[HSE06] Si dangling bond (backed by three O) with added NH2 near the interface of nitrided SiO2 on Si(001), 5.9 Å into the amorphous SiO2 from interface 1 (remark: one site in one model; shallow levels aren't counted; a lower structure may be missing): stable charge state throughout the Si band gap = 0.00 e